DFT results

Crystal	Case	Theory	Remark	Result
a-SiOCN (11 at.% H, Si40O40N18C10H14 supercell)	reaction Si-C + H2O → Si-OH + H-C of one molecule with one Si-C bond, 1.98 Å bond selected for a low-energy activated complex, first shell of 3 O and 1 C for the attacked Si, 2 H and 2 Si for the leaving C, Si–C–neighbor angles 101°, 102°, 140°	r²SCAN on r²SCAN+rVV10 geometries	not checked against measurements; the glass is a bond-switching model	energy of the molecule beside the bond before it reacts (relative to the free gas and the empty glass) 0.32 eV
H2 adsorbed on the α-quartz SiO2 (0001) surface (9.7 geminal silanols nm⁻²)	molecular adsorption, coverage 0.70 nm⁻²	RPBE-D3//r²SCAN+rVV10	the same calculation in r2SCAN+rVV10 missed its lab check	adsorption energy (negative if bound) -0.08 eV